According to DD-r2SCAN, the v(Si)–O(i) center in 4H-silicon carbide in P63mc (on the hexagonal site of Si, net spin 0 μB at charge 0 and 1 μB at charge -1) (remark: the same atoms are lower as another defect; the spin is unsure; may be a broken-symmetry spin state; such barriers missed their lab check, and real ones can be far lower) has an Eb (Marcus), hole capture, q = -1 of 1.49 eV.